Computed values

At the r²SCAN level, Au7 Cd1 [P-6m2, no. 187] shows a density of 17.42 g/cm³, an energy above competing phases of 2 meV/atom, a cohesive energy of 3.20 eV/atom and a states at Fermi level of 0.30 per eV per atom.

At the r²SCAN level, Ca1 O3 Re1 [R-3, no. 148] shows a volume of 12.9 Å³/atom.